Computed values

## HfPtNi₄ (space group F-43m), Au_Pt defect, sublattice concentration 1/4
PBEsol results
electronic density of states near the Fermi level (within about 0.4 eV): 1.084 states/eV per atom

## Co₃PtCu₃ (space group R3m), (11-20) surface plane, 3.8-Å-thick slab
vdW-DF2 results
electronic density of states near the Fermi level (within about 0.2 eV): 1.059 states/eV per atom
spin polarization near the Fermi level: -60.04 %
max. atomic spin moment ms: 1.883 Bohr magnetons